DFT results

WC predicts that orthorhombic W₂IrNi [Pmmm, orthorhombic] (cell parameters taken from W₂IrPt) has a density of electronic states g(E) within roughly 0.2 eV on either side of the Fermi level of 0.800 states/eV per atom and an average Fermi velocity of 3.449 10⁵ m/s.